α-phase Ga<sub>2</sub>O<sub>3</sub> (R-3c) where Ce occupies 1.56% of the Ga sites, dopant density 6.5 × 10²⁰ cm⁻³, periodic dopants in charge state q = 0, undoped lattice parameters from r2SCAN, w/o SOC by LAK on r2SCAN geometries (remark: not checked against measurements; dopant states pin the Fermi level, so the carrier count is an estimate) → mean energy of the lowest majority-spin Ce f level in the conduction band (above the valence band edge) 4.16 eV, bottom of the lowest majority-spin Ce f level in the conduction band (above the valence band edge) 4.16 eV, top of the lowest majority-spin Ce f level in the conduction band (above the valence band edge) 4.16 eV, filling of the lowest majority-spin Ce f level in the conduction band 93 %, share on Ce of the lowest majority-spin Ce f level in the conduction band 98 %